Simulation summary

wurtzite zinc oxide, S_O defect, charge +1, spin 1/2, about C1 symmetry, nucleus: Zn with 3 O at 1.95 to 1.96 Å and 1 S at 2.27 Å, 2.27 Å from the atom with the most spin | hybrid DFT (HSE06) (remark: this charge is never the stable one; not fully relaxed; probably depends on the cell's size; sensitive to the k-mesh; the isotropic part lacks core polarization) | principal ⁶⁷Zn hyperfine value (smallest in size) -9.19 MHz | principal ⁶⁷Zn hyperfine value (middle in size) -9.91 MHz | principal ⁶⁷Zn hyperfine value (largest in size) -12.6 MHz